1. an isolated pair of neutral P and Ir atoms, lowest electronic state found, the interaction energy over the bare nuclei's repulsion: scalar-relativistic r2SCAN (remark: not checked against measurements; lacks spin-orbit coupling, which matters here) screening function (1.5 Å apart) 0.000467, screening function (1.6 Å apart) 4.58e-05, screening function (1.8 Å apart) -0.000408, screening function (2 Å apart) -0.000536
2. splitting of surface-bound SiI2N(C(CH3)(NCH3))(CH3) into surface-bound SiIN(C(CH3)(NCH3))(CH3) and one iodine adatom on the Ni-terminated (100) face of δ-phase Ni2Si (unit cell with b < a < c): optB88-vdW//rev-vdW-DF2 (remark: the same calculation in rev-vdW-DF2 missed its lab check) activation barrier from the adsorbed reactant 0.04 eV
3. bare Cu(111), tetrakis(dimethylamido)hafnium adsorbed on a full inhibitor layer of butylamine (bound by BuNH2 → C4H10N* + ½ H2; 6.1 per nm²), less one molecule per cell,, 1.48 nm² cell: rev-vdW-DF2//r2SCAN+rVV10 (remark: not checked against measurements) molecular adsorption energy (negative if bound) -0.53 eV
4. monoclinic gallium sesquioxide, gallium vacancy defect (VGa), 4-fold O-coordinated Ga site, mean distance 1.84 Å, total magnetic moment 1 μB for q = 0 and 2 μB for q = -1, metastable configuration for q = 0: HSE06 + one-dimensional multiphonon theory (remark: one charge is never the lowest (negative U); may be a broken-symmetry spin state; the carrier changes its orbital on the way; the host also self-traps holes; from an extrapolated curve; other routes probably dominate; such values missed their lab check badly, and real capture can be far faster) direct multiphonon capture cross-section at 300 K (hole capture at charge -1) 9.9e-15 cm², direct multiphonon capture cross-section at 150 K (hole capture at charge -1) 2.2e-14 cm², direct multiphonon capture cross-section at 450 K (hole capture at charge -1) 5.8e-15 cm², direct multiphonon capture coefficient at 300 K (hole capture at charge -1) 6e-08 cm³/s, activation energy of the capture cross-section near 300 K (hole capture at charge -1) -0.03 eV
5. interstitial oxygen in amorphous InGaZnO4, at a site where it rests at charge 0 as a peroxide ion, with O bonded to Ga at 1.98 Å, Zn at 2.23 Å, In at 2.25 Å, and O bonded to Ga at 1.97 Å, Zn at 2.43 Å: hybrid DFT (HSE06) (remark: a learned potential made the glass; not checked against measurements, and a related check on crystals missed; a single hole may be bound too weakly; one site in one model) transition level below conduction band (0/-1) 1.23 eV, transition level below conduction band (-1/-2) 1.47 eV, transition level above valence band (0/-1) 1.26 eV, transition level above valence band (-1/-2) 1.02 eV
6. LiHg3 (P6_3/mmc), r2SCAN-optimized geometry: LAK mean Fermi velocity 11.1 ×10⁵ m/s
7. a-Al2O3 (7.2 F/nm²), surface Al atom (bonded to F and 4 O, and to Br of the adsorbate; 1.8 Å below the adsorbate-free surface's top heavy atom) beside intact adsorbed HBr, θ = 0.90 nm⁻²: HSE06 ΔSCF on r2SCAN+rVV10 geometries (remark: its lab check passed, but had no case like this; one small patch, and a learned potential made the glass; the surface is metastable, as it has a lower form; its calibration, in a metal, may not carry over; a bond of the surface opens) core-level Al 2p3/2 binding energy (from the vacuum level of the adsorbate-free surface, calibrated to one measured line) 81.85 eV
8. gaseous ReO3(NH2): PBE0-D3(BJ) Re-O distance (centre to ligand) 1.691 Å, Re-N distance (centre to ligand) 1.905 Å, intrinsic atomic orbital charge on the central Re 2.05 e, Bader charge on the central Re 2.88 e
9. CoSi (cobalt monosilicide) (P2_13), free-standing [100] NW (diameter 0.65 nm), 14-atom Co7Si7 repeat unit: RPBE on rescaled r2SCAN geometries (remark: partly reconstructed from the ideal cut) density of states at the Fermi level 0.879 states/(eV atom)
10. oxygen interstitial defect in amorphous In-Ga-Zn oxide of metal composition In:Ga:Zn = 1:1:2, site forming a peroxide in charge state 0, one O bonded to Ga (1.93 Å) and In (2.19 Å), the other to In (2.07 Å) and Zn (2.20 Å): hybrid DFT (HSE06) (remark: a learned potential made the glass; not checked against measurements, and a related check on crystals missed; a single hole may be bound too weakly; one site in one model) transition level below conduction band (0/-1) 0.69 eV, transition level below conduction band (-1/-2) 1.18 eV, transition level above valence band (0/-1) 1.82 eV, transition level above valence band (-1/-2) 1.33 eV
11. C16 Zr2Rh, r2SCAN-optimized geometry: DFT (r2SCAN) (remark: the lattice has imaginary phonons at 295 K in one or more functionals) product ρλ of resistivity and mean free path (constant mean free path, along a) 10.3 ×10⁻¹⁶ Ω m², product ρλ of resistivity and mean free path (constant mean free path, along c) 12.2 ×10⁻¹⁶ Ω m², product ρλ of resistivity and mean free path (constant mean free path, from the conductivity's mean over directions) 10.8 ×10⁻¹⁶ Ω m²
12. one Zr atom on a free-standing h-BN monolayer with a four-atom vacancy (one B atom plus its three nearest neighbors removed), landing site, 68 atoms in the sheet supercell: HSE06+rVV10 on r2SCAN+rVV10 geometries highest filled level relative to the vacuum (on the atom's side) -4.09 eV, lowest empty level relative to the vacuum (on the atom's side) -2.30 eV
13. a free-standing (101) film of 6 cation layers cut from tetragonal (P42/nmc) Hf0.5Zr0.5O2, indexed on a 3.6 × 3.6 × 5.2 Å cell, Hf and Zr in alternate planes, bare, doped with 2 Gd for Hf and 1 O vacancy per 45 Å² cell, dopants in the outermost cation layer: one-shot HSE06 on r2SCAN+rVV10 orbitals and geometries (remark: not checked against measurements; the doped film is only metastable; the k-mesh can miss a band edge; 4f levels left out) ionisation energy (face near the dopants) 7.66 eV, ionisation energy (far face) 7.83 eV, electron affinity (face near the dopants) 2.10 eV, electron affinity (far face) 2.26 eV, calculated band gap (counting any surface states) 5.57 eV
14. reaction 3 MoO2Cl2(g) + 5 Si2Cl6(g) + 6 H2(g) → Mo3Si(s) + 9 SiCl4(g) + 6 H2O(g): ωB97M-V with measured sublimation enthalpies and rev-vdW-DF2's formation energy of the solid (remark: this method missed its lab check) reaction enthalpy at 298 K -10.51 eV
15. wurtzite ZnO (P63mc), As on O's site, charge 0, spin 1/2, about Cs symmetry, nucleus: Zn with 3 O at 1.95 to 1.97 Å and 1 As at 2.33 Å, 2.33 Å from the atom with the most spin: hybrid DFT (HSE06) quadrupole coupling eQVzz/h of ⁶⁷Zn 11.9 MHz, field-gradient asymmetry η 0.50, net spin on the atom (in its Voronoi cell) 0.044 electrons, net s spin on the atom (in its PAW sphere) 0.003 electrons, net p spin on the atom (in its PAW sphere) 0.012 electrons, net d spin on the atom (in its PAW sphere) 0.013 electrons
16. gas-phase dissociation TeH(SiMe3) → TeH + SiMe3: B2GP-PLYP-D3(BJ)//ωB97X-D3(BJ) (remark: not checked against measurements) bond dissociation energy at 0 K 2.92 eV
17. the reaction Ru(cymene)(chd)(g) + 16 HCOOH(g) → Ru(s) + 32 CO(g) + 27 H2(g), chd: 1,3-cyclohexadiene, cymene: p-cymene: optB88-vdW//rev-vdW-DF2 (remark: this method missed its lab check, putting depositions too far uphill) electronic reaction energy 37.89 eV, reaction free energy with each gas at 1 bar (200 °C) 2.91 eV, reaction free energy with each gas at 1 bar (300 °C) -2.91 eV, reaction free energy with each gas at 1 bar (400 °C) -8.77 eV
18. TiN (titanium(III) nitride) (Fm-3m), under [111] uniaxial compressive stress: DFT (r2SCAN) volume change (at 12% compressive strain) -5.5 %, volume change (at 14% compressive strain) -6.2 %, volume change (at 16% compressive strain) -6.8 %, volume change (at 18% compressive strain) -7.3 %, volume change (at 19.3% compressive strain) -7.4 %, volume change (at 20% compressive strain) -7.5 %
19. Zr2Al4C5 (R-3m), r2SCAN-optimized geometry: LAK + Boltzmann transport with a constant mean free path (remark: the same calculation in r2SCAN missed its lab check; so anisotropic that a polycrystal's value can lie far from the mean) ordinary weak-field Hall coefficient at 295 K (negative if electron-like) (field along a) 15.9 ×10⁻¹⁰ m³/C, ordinary weak-field Hall coefficient at 295 K (negative if electron-like) (field along c) -4.56 ×10⁻¹⁰ m³/C, ordinary weak-field Hall coefficient at 295 K (negative if electron-like) (averaged over directions) 9.09 ×10⁻¹⁰ m³/C
20. wurtzite indium mononitride, carbon atom occupying an indium lattice site (CIn), each chemical potential set to the energy per atom of the pure element: hybrid DFT (HSE06) (remark: an unsure finite-size correction; not checked against measurements) formation energy with Fermi level in mid gap 2.87 eV, most stable charge with Fermi level in mid gap 1 e, formation energy with Fermi level at valence band top (charge +1) 2.53 eV
21. ScPtGe (Pnma), r2SCAN structure, axes b < a < c: hybrid DFT (HSE06) ballistic conductance per area (across the (111) plane) 0.473 ×10¹⁵ S/m²
22. amorphous multicomponent oxide with In, Ga and Zn cations in a mole ratio of 2:1:2, O atom (bonded to 3 In and 1 Ga; 3.02 Å from the defect) at an O vacancy holding one H (charge +1; as H on metal; the missing O was bonded to 3 In and 1 Ga; nearest metals Ga at 1.9 Å, In at 2.2 Å, In at 2.4 Å, In at 2.5 Å and Ga at 3.4 Å): HSE06 on r2SCAN geometries (remark: such values missed their lab check; a learned potential made the glass) quadrupole coupling C_Q of ¹⁷O -2.14 MHz
23. reaction [SnCl2(OH)4]²⁻ + Cl⁻ + H⁺ ⇌ [SnCl3(OH)3]²⁻ + H2O in aqueous solution: LC-ωPBE-D3(BJ)/SMD//B3LYP-D4 with no outer waters and a literature proton hydration energy (remark: not checked against measurements, and ωB97M-V/SMD's mean absolute error on binding constants is 8.1 log units) log10 of the equilibrium constant at 25 °C 13.1
24. gas-phase dissociative ionization e⁻ + BH(NHMe)2 → B(NHMe)2⁺ + H + 2 e⁻: B2GP-PLYP-D3(BJ)//ωB97X-D3(BJ) (remark: not checked against measurements) thermochemical threshold energy at 0 K 9.81 eV